Computed values

At the LDA level, rhombohedral Ga6Zn7 in R-3, no. 148 shows a density of 7.34 g/cm³ and a states at Fermi level of 0.32 per eV per atom.

According to r2SCAN, hexagonal AsRhSc in P-62m, no. 189 has a shear modulus of 66 GPa and a Young's modulus of 174 GPa.

According to PBE, rhombohedral GdPt9 in R-3m, no. 166 has a density of 18.20 g/cm³, an energy above competing phases of 8 meV/atom, a cohesive energy of 5.76 eV/atom and a states at Fermi level of 0.87 per eV per atom.

At the r2SCAN+U level, K2CrVCl6 in I4/m shows a computed least direct gap of 1.53 eV.

According to r2SCAN, hexagonal AlCo3Ti2 in P6_3/mmc, no. 194 has a volume of 12.8 Å³ per atom.

At the r2SCAN level, cubic Fe3Pb in Pm-3m, no. 221 shows a computed band gap of 0.00 eV.

According to r2SCAN, monoclinic Fe2MnO6Ra in Cm, no. 8 has a density of 5.56 g/cm³, an energy above competing phases of 85 meV/atom and a cohesive energy of 5.15 eV/atom.

At the DD-r2SCANH level, orthorhombic F3Li2Na in Cmc2_1, no. 36 shows an excess of the least direct gap over the band gap by DD-r2SCANH of 0.00 eV.

At the PBE level, orthorhombic F5SbTl2 in Cmcm, no. 63 shows a density of 5.99 g/cm³, an energy above competing phases of -24 meV/atom and a cohesive energy of 3.65 eV/atom.

At the r2SCAN level, rhombohedral F3GeRb in R3c, no. 161 shows a formation energy of -2.61 eV per atom.

According to r2SCAN+rVV10, VNiSb2 in P-3m1 has a density of 7.77 g/cm³, a cohesive energy of 4.06 eV/atom and a states at Fermi level of 0.66 per eV per atom.

At the r2SCAN+U level, triclinic F6Hg2KTi in P-1, no. 2 shows a magnetic moment of 0.00 μB per atom.

According to r2SCAN, hexagonal ordered Cd0.1Zn0.9 in P-6m2, no. 187 has a density of 7.70 g/cm³, an energy above competing phases of 40 meV/atom, a cohesive energy of 1.39 eV/atom and a states at Fermi level of 0.24 per eV per atom.

According to HSE06, MgBeO2 in Pna21 has a formation energy of -2.74 eV per atom.

According to r2SCAN+rVV10, Mn3O4(OH)4 in P1 has a formation energy of -1.61 eV per atom.

At the r2SCAN level, tetragonal Al5Fe2V in I4/mmm, no. 139 (remark: the magnetic order is undecided) shows a largest atomic moment of 2.39 μB, a magnetisation of 0.00 T, a size of the spin polarisation at Fermi level of 0.0 % and a lead of parallel spins over the best other order of -2 meV per magnetic atom.